A neutral silicon monovacancy (V$_\text{Si}$) (site 11 of 11) in ordered Ge$_{0.5}$Si$_{5.5}$C (Cm) (28 atoms per supercell, pure elements as reference) was studied in r²SCAN+SOC, where its formation energy equals 2.44 eV. Within r²SCAN+SOC, a neutral aluminum-on-ruthenium antisite defect (Al$_\text{Ru}$) in LaRuPd$_{2}$Al$_{4}$ (R-3m) (32 atoms per supercell, pure elements as reference) (remark: doubtful: it includes the strain energy of another functional's geometry) is found to have a formation energy of 1.86 eV. Within SOGGA, a neutral Ca vacancy in CaVB4 (P6/mmm) (24-atom cell, from the pure elements) is found to have a formation energy of 1.66 eV. Within HSE06 hybrid DFT, a neutral fluorine interstitial (F$_\text{i}$) in BaCaTa$_{2}$O$_{6}$ (P4/mmm) (30 atoms per supercell, pure elements as reference) (remark: doubtful: it includes the strain energy of another functional's geometry) is found to have a formation energy of -2.12 eV. A neutral N vacancy (next to 4 Mo and 2 Ti) in Ti2Mo2N3 (I4/mmm) (35-atom cell, from the pure elements) was studied in DFT (PBEsol), where its formation energy equals 2.61 eV. A neutral U-on-Al antisite (12-fold site) in UCu4Al8 (I4/mmm) (26-atom cell, from the pure elements) was studied in SevenNet-l3i5 (machine-learned potential), where its formation energy equals 1.52 eV. A neutral Ge vacancy (site 1 of 2) in Ni2Ge (P-62m) (27-atom cell, Ge-rich) was studied in DFT-LDA (remark: doubtful: it includes the strain energy of another functional's geometry), where its formation energy equals 3.16 eV. A neutral Se-on-Au antisite in LiLa2AuO2Se2 (P-4m2) (32-atom cell, from the pure elements) was studied in PET-OMat-S+D3(BJ) (machine-learned potential), where its formation energy equals 1.29 eV. Within SCAN+rVV10, a neutral tin monovacancy (V$_\text{Sn}$) (7-fold site) in Co$_{3}$Sn$_{7}$ (Im-3m) (40-atom supercell, Co-rich conditions) (remark: doubtful: it includes the strain energy of another functional's geometry) is found to have a formation energy of 0.10 eV. Within DFT-LDA, a neutral gallium monovacancy (v$_\text{Ga}$) in V$_{5}$Ga$_{2}$Si (Fmmm) (32 atoms per supercell, pure elements as reference) (remark: doubtful: it includes the strain energy of another functional's geometry) is found to have a formation energy of 2.50 eV. A neutral gallium monovacancy (V$_\text{Ga}$) (site 3 of 5) in Ba$_{2}$Ga$_{7}$Sn (P-4m2) (30 atoms per supercell, pure elements as reference) was studied in HSE06 hybrid DFT (remark: doubtful: it includes the strain energy of another functional's geometry), where its formation energy equals 0.66 eV. Within optB88-vdW, a neutral oxygen monovacancy (V$_\text{O}$) (site 2 of 2) in Y$_{2}$MnSnO$_{6}$ (R3) (40 atoms per supercell, pure elements as reference) (remark: doubtful: it includes the strain energy of another functional's geometry) is found to have a formation energy of 5.13 eV. A neutral Pt vacancy (site 2 of 2) in RuPt4NiGe4 (Amm2) (30-atom cell, from the pure elements) was studied in vdW-DF2 (remark: doubtful: it includes the strain energy of another functional's geometry), where its formation energy equals -0.50 eV. Within vdW-DF3-opt2, a neutral arsenic-on-aluminum antisite defect (As$_\text{Al}$) (site 3 of 5) in GaAl$_{5}$As$_{3}$Sb$_{3}$ (Pm) (48 atoms per supercell, pure elements as reference) (remark: doubtful: it includes the strain energy of another functional's geometry) is found to have a formation energy of 1.96 eV. Within DFT-LDA, a neutral germanium-on-silicon antisite defect (Ge$_\text{Si}$) (site 4 of 6) in ordered Sn$_{0.125}$Ge$_{0.125}$Si$_{0.75}$ (P3m1) (32 atoms per supercell, pure elements as reference) (remark: doubtful: it includes the strain energy of another functional's geometry) is found to have a formation energy of -0.08 eV. Within r2SCAN meta-GGA, a neutral nickel-on-silver antisite defect (Ni$_\text{Ag}$) (site 1 of 2) in PtNi$_{2}$Ag$_{3}$O$_{6}$ (C2/m) (36 atoms per supercell, pure elements as reference) (remark: doubtful) is found to have a formation energy of -0.19 eV. Within r²SCAN-L, a neutral indium monovacancy (V$_\text{In}$) in In$_{3}$BN$_{4}$ (P-43m) (64 atoms per supercell, pure elements as reference) (remark: doubtful: it includes the strain energy of another functional's geometry) is found to have a formation energy of 4.54 eV. Within PET-OMat-S (machine-learned potential), a neutral Sr-on-In antisite (6-fold site) in SrIn5 (F-43m) (24-atom cell, In-rich) is found to have a formation energy of 0.99 eV. A neutral Ti vacancy (site 2 of 3) in Ti2Se3 (P-31c) (40-atom cell, Ti-rich) was studied in PET-MAD-S 1.6 (machine-learned potential), where its formation energy equals 1.86 eV. A neutral antimony-on-gallium antisite defect (Sb$_\text{Ga}$) (site 3 of 7) in Ga$_{7}$AlAs$_{7}$Sb (R3m) (48 atoms per supercell, pure elements as reference) was studied in DFT (PBEsol), where its formation energy equals 2.30 eV. Within DFT-LDA, a neutral Br-on-S antisite in Cs2NbSBr5 (I4mm) (36-atom cell, from the pure elements) (remark: doubtful: it includes the strain energy of another functional's geometry) is found to have a formation energy of -0.61 eV. A neutral Zn vacancy in a sheet of MgZnBi (24-atom cell, from the pure elements) was studied in WC (remark: doubtful: it includes the strain energy of another functional's geometry), where its formation energy equals -0.32 eV. A neutral sulfur monovacancy (V$_\text{S}$) in Al$_{2}$SSe$_{2}$ (I4$_{1}$md) (30 atoms per supercell, pure elements as reference) was studied in DFT-LDA, where its formation energy equals 3.37 eV. A neutral Ru vacancy in LaRuIn5 (P4/mmm) (28-atom cell, from the pure elements) was studied in r²SCAN+SOC, where its formation energy equals 0.81 eV. A neutral nitrogen monovacancy (V$_\text{N}$) (next to 6 Cr) in Hf$_{4}$Cr$_{2}$CN$_{5}$ (P-3m1) (48 atoms per supercell, pure elements as reference) was studied in DFT (PBEsol), where its formation energy equals 1.01 eV. A neutral sulfur monovacancy (V$_\text{S}$) (5-fold site) in Sc$_{6}$ZrS$_{8}$ (Fm-3m) (30 atoms per supercell, pure elements as reference) was studied in r²SCAN+SOC (remark: doubtful: it includes the strain energy of another functional's geometry), where its formation energy equals 4.29 eV. Within PET-OMat-S+D3(BJ) (machine-learned potential), a neutral selenium monovacancy (V$_\text{Se}$) (6-fold site) in Sb$_{4}$Se$_{3}$ (R-3m) (28-atom supercell, Sb-rich conditions) is found to have a formation energy of 1.51 eV. Within optB86b-vdW, a neutral sulfur monovacancy (V$_\text{S}$) (site 1 of 4) in ordered Cd$_{0.25}$Zn$_{0.75}$S (Cm) (32 atoms per supercell, pure elements as reference) (remark: doubtful: it includes the strain energy of another functional's geometry) is found to have a formation energy of 3.21 eV. A neutral molybdenum monovacancy (V$_\text{Mo}$) (site 2 of 2) in Ta$_{4}$Mo$_{3}$ (I4/mmm) (35-atom supercell, Mo-rich conditions) was studied in r2SCAN meta-GGA, where its formation energy equals 3.28 eV. A neutral indium-on-arsenic antisite defect (In$_\text{As}$) (site 6 of 7) in In$_{5}$Al$_{2}$As$_{7}$ (P1) (28 atoms per supercell, pure elements as reference) was studied in DFT (PBEsol), where its formation energy equals 2.26 eV. A neutral selenium monovacancy (V$_\text{Se}$) (site 2 of 2) in Sc$_{4}$GeSe$_{3}$ (I4/mmm) (32 atoms per supercell, pure elements as reference) was studied in r²SCAN+D3(BJ), where its formation energy equals 4.55 eV. A neutral Hf interstitial in Hf5Pt3 (P63/mcm) (32-atom cell, Hf-rich) was studied in MS-PBEl (remark: doubtful: it includes the strain energy of another functional's geometry), where its formation energy equals 2.83 eV.